First-principles data

## sinoite (disilicon dinitride oxide), Al_Si
r²SCAN results
E(-/0) - E_VBM: 0.36 eV

## RbLiO (space group Pnma), (102) surface, ending in Li over Rb, from the bulk band edges
r²SCAN results
EA: -0.14 eV

## Chevrel phase HoMo6Se8 (10-11) surface, terminated by a half layer of Ho over Se
r²SCAN results
surface energy γ: 0.41 J m-2

## InMoO4 (1 0 0) surface (space group Cmmm), terminated by O over InMoO2
r2SCAN+U results
outward shift δz of outer O atoms with respect to mid-slab: 0.08 Å

## SrSi6N8 (space group Imm2), C on N's site, site 4d at 0 0.32 0.14
r2SCAN with HSE06 band edges results
ZPL energy for electron capture by the 0 charge state: 2.82 eV
relaxation energy E_rel (electron capture, initial charge 0): 0.78 eV
mean phonon energy ħω for electron capture at q = 0: 81 meV
S (Huang–Rhys, lower bound) for e⁻ capture at q = 0: 9.6
classical electron capture barrier ΔE_b (initial charge 0): 1.34 eV
luminescence band maximum for radiative capture of an electron by the defect with charge 0: 2.04 eV

## Ba2GeSe4 (space group P2_1/m)
r2SCAN+rVV10 results
nearest-neighbour bond length d(Ge–Se): 2.34 Å
nearest-neighbour bond length d(Ba–Se): 3.24 Å

## o-hafnium dioxide (space group Pca2_1), Si_Hf-La_Hf complex
HSE results
binding energy E_b (> 0 is attractive) for (La_Hf-Si_Hf)[0] formed from La_Hf[-] + Si_Hf[+]: 0.83 eV
binding energy E_b (> 0 is attractive) for (La_Hf-Si_Hf)[-] formed from La_Hf[-] + Si_Hf[0]: 0.71 eV

## BeK4P2 (space group R-3m), Eu_K, growth environment most conducive to this defect, lattice site 6c (0, 0, 0.21)
r2SCAN+rVV10 with HSE06 band edges results
remark: further charges may be stable
E_form at the VBM (q = +2): -0.67 eV
E_form at the VBM (q = +1): -0.57 eV

## Cd8SeTe7 (space group F-43m), Li_Cd, 16e site at (0.62, 0.62, 0.62), most favorable growth conditions for the defect
r2SCAN+rVV10 with HSE06 band edges results
E_form at the VBM (q = +1): 1.32 eV
E_form at the VBM (q = 0): 0.96 eV
E_form at the VBM (q = -1): 1.04 eV

## Hägg carbide (C2Fe5), (0 0 1) face, terminated by FeC over Fe
r²SCAN results
direction-averaged surface stress (tensile positive): 2.1 N/m

## CrBO3 (space group R-3c), (01-12) surface, ending in half a plane of BO over O
r2SCAN+U results
surface energy γ: 1.62 J m-2

## ThPSe (space group P4/nmm), (101) surface, ending in Se over P
r²SCAN results
direction-averaged surface stress (tensile positive): 1.4 N/m

## La2O9SiTi2 (1 1 -2) surface (space group C2/m), terminated by O over O and 2 O
r²SCAN results
surface energy γ: 1.03 J m-2

## CuO8Pt3 (space group R-3m)
r2SCAN+rVV10 results
magnetic moment per atom: 0.00 μB per atom

## hexagonal boron nitride, diffusion of the C_N-v_N complex, neutral
HSE results
remark: this method missed its lab check
three-dimensional diffusion barrier: 6.14 eV

## rhombohedral yttrium oxide fluoride (space group R-3m), Ru_i
r2SCAN with HSE06 band edges results
zero-phonon line (ZPL) for hole capture at q = +1: 3.95 eV
Franck-Condon shift d_FC for capture of a hole by a center of charge +1: 1.48 eV
average phonon energy ⟨ħω⟩ for hole trapping at a defect of charge +1: 54 meV
lower limit of the Huang-Rhys parameter for hole capture at q = +1: 27.5
classical barrier ΔE_b for non-radiative hole capture in the +1 charge state: 1.03 eV
luminescence band maximum for radiative capture of a hole by the defect with charge +1: 2.47 eV

## hafnium zirconate (1 1 1) surface (space group P4/nbm), terminated by O over 2 O, from the bulk band edges
r²SCAN results
IP: 7.56 eV

## NbCl4 (space group C2/m), (20-1) surface, ending in 3 Cl over Cl, from the bulk band edges
r2SCAN+rVV10 results
IP: 6.71 eV

## FeGeRuTi (space group F-43m), neutral v_Ru, Ru-rich conditions
r²SCAN results
unrelaxed E_form: 1.68 eV
change in total magnetization: 0.0 Bohr magnetons

## C2H5NaO6P2Zn (space group P2_1/c), N_O, 4e Wyckoff site, (x, y, z) = (0.38, 0.54, 0.08)
r2SCAN+rVV10 with HSE06 band edges results
number of unpaired spins in charge state +1: 0.00
number of unpaired spins in charge state 0: 1
number of unpaired spins in charge state -1: 0.00

## BiGaO6Te (space group P312), Eu_Bi
r2SCAN with HSE06 band edges results
remark: further charges may be stable; Its formation energy is below zero at every Fermi level, so either the crystal takes up this defect in bulk, or a competing phase that would limit it isn't listed
FWHM at 300 K of the luminescence from hole capture by a centre of charge -1: 0.44 eV

## indium gallium zinc oxide (space group P2/m), v_Zn-Sn_Ga complex, atomically ordered alloy
HSE results
magnetic moment (q = -1): 0 Bohr magnetons

## Sr2YbReO6 (space group Fm-3m), (311) surface, ending in 2 O (out of SrO2) over Re
r²SCAN results
WF: 3.90 eV

## platinum(IV) selenide (space group R-3m)
HSE results
computed band gap energy E_g of the free-standing monolayer: 1.93 eV

## gallium(III) nitride, Sc_Ga-B_Ga complex
r²SCAN results
binding energy E_b (> 0 is attractive) for (B_Ga-Sc_Ga)[+] formed from B_Ga[+] + Sc_Ga[0]: 0.47 eV
binding energy E_b (> 0 is attractive) for (B_Ga-Sc_Ga)[0] formed from B_Ga[0] + Sc_Ga[0]: 0.14 eV

## CdMg2Se5Zn2 (0 1 0) surface (space group Imm2), terminated by MgSe over MgSe, from the bulk band edges
HSE results
EA: 3.79 eV

## lanthanum chromium oxide (11-20) surface (space group R-3c), terminated by 2 O over O
r2SCAN+U results
m_loc of the uppermost Cr sites: 2.27 Bohr magnetons

## FeCo2Ge2 (space group Pmma), (101) surface, ending in Ge over Co
r²SCAN results
WF: 4.63 eV

## BaCuO7V2 (1 0 0) surface (space group Pnma), terminated by O over O and V, from the bulk band edges
HSE results
IP: 9.50 eV

## orthorhombic lanthanum dititanate (1 1 0) surface (space group Cmc2_1), terminated by O over Ti and O
r²SCAN results
direction-averaged surface stress (tensile positive): 1.4 N/m

## Cu4CdZnSn2S8 (space group P-42m), (001) surface, ending in half a plane of Cu over 2 S and CdSn, from the bulk band edges
HSE results
EA: 4.39 eV

## cubic strontium tin oxide
r²SCAN results
ΔH_f: -2.45 eV per atom